When a Cl_O center in WSc6O12 [R-3] (crystallographic site 18f, atomic coordinates (0.02, 0.18, 0.88)) is calculated with r2SCAN with HSE06 band edges (remark: further charges may be stable), the 0–0 transition energy for hole capture starting from charge state 0 is 3.65 eV, the lattice reorganization energy λ (h⁺ capture, initial q = 0) is 0.93 eV, the average phonon energy for hole capture in charge state 0 is 78 meV, the lower bound on the Huang–Rhys factor S for hole capture in charge state 0 is 11.9, the classical energy barrier for hole capture by multiphonon emission at charge 0 is 1.99 eV and the E_em (radiative h⁺ capture, initial charge 0) is 2.72 eV. When the EuGe2-type CaSi2(10-11) surface [P-3m1] (terminated by Si over Ca) is calculated with r²SCAN, the electron work function is 3.58 eV. When Hf on Sn's site in HfSnSi2O7 [C2] is calculated with r2SCAN with HSE06 band edges (remark: further charges may be stable), the (0/+2) thermodynamic transition level above the valence band edge is 3.05 eV and the (0/+2) thermodynamic transition level below the conduction band edge is 1.12 eV. When a N_S center in Al4BaS7 [Pmn2_1] (Wyckoff position 4b at (0.25, 0.17, 0.03), most favourable chemical potential limit for the defect) is calculated with r2SCAN with HSE06 band edges (remark: further charges may be stable), the defect formation energy at the valence band maximum (q = +1) is 2.49 eV, the defect formation energy at the valence band maximum (q = 0) is 1.94 eV and the defect formation energy at the valence band maximum (q = -1) is 2.91 eV. We ran HSE06 on the Hf3O3N2(010) surface [Cm] (terminated by Hf3O3N2 over Hf3O3N2, from the bulk band edges) and found that its IP is 5.94 eV. When a V_Te center in ScAgBaTe2Se [Cmcm] is calculated with DD-RSH-CAM (remark: further charges may be stable; By its imaginary polar vibration the perfect crystal would distort at 0 K, and these numbers are for the undistorted form), the (+1/+2) thermodynamic transition level above the valence band edge is 0.74 eV, the (+1/+2) thermodynamic transition level below the conduction band edge is 0.69 eV, the (0/+1) thermodynamic transition level above the valence band edge is 0.83 eV and the donor ionization energy (0/+1) is 0.60 eV. When the Ba2UO10P2(01-1) surface [P-1] (terminated by O over 2 O, from the bulk band edges) is calculated with r²SCAN, the EA is 4.36 eV. We ran r²SCAN on Ta3S2 [Aem2] and found that its minimum Ta–S interatomic distance is 2.44 Å and its shortest Ta–Ta bond length is 2.82 Å. We ran r2SCAN with HSE06 band edges on interstitial Mo in monoclinic ZrO2 [P21/c] (in the growth that favours it most) (remark: further charges may be stable) and found that its defect formation energy at the valence band maximum (q = +6) is -9.10 eV, its defect formation energy at the valence band maximum (q = +5) is -8.40 eV, its defect formation energy at the valence band maximum (q = +4) is -6.78 eV, its defect formation energy at the valence band maximum (q = +3) is -4.75 eV, its defect formation energy at the valence band maximum (q = +2) is -1.98 eV and its defect formation energy at the valence band maximum (q = +1) is 1.39 eV. We ran r2SCAN+rVV10 on the ZrCuAgTe3(20-1) surface [C2/m] (terminated by Te over Te and Zr) and found that its half the trace of the surface stress tensor (tensile positive) is 0.4 N/m. When the orthorhombic LaS2(100) surface (terminated by half a layer of S over half a layer of S, LaS, LaS and S, from the bulk band edges) is calculated with r²SCAN, the EA is 4.48 eV. We ran r2SCAN+rVV10 with HSE06 band edges on a C_As center in Ga4HgAs4Se [R3m] (3a site at (0, 0, 0.85)) and found that its acceptor ionization energy (-1/0) is 0.02 eV and its (-1/0) thermodynamic transition level below the conduction band edge is 0.96 eV. We ran r²SCAN on a dilute Al solute in NbS [P-6m2] (remark: it replaces S; with a chemical potential of -2.21 eV for the replaced atom) and found that its impurity solution energy relative to its pure element is -0.34 eV. When the ZnRb2I4(001) surface [P2_1/m] (terminated by Rb over I) is calculated with r2SCAN+rVV10, the displacement of surface rubidium atoms away from the middle of the slab is -0.26 Å. When a Mg_Al center in ordered Ga0.5Al0.5P [I-42d] (at the chemical potential limit most favorable to the defect) is calculated with r2SCAN with HSE06 band edges, the defect formation energy at mid-gap is 0.63 eV. When the CdGeAsP(001) surface [I2_12_12_1] (terminated by half a layer of As over CdGe, from the bulk band edges) is calculated with r²SCAN, the EA is 4.54 eV.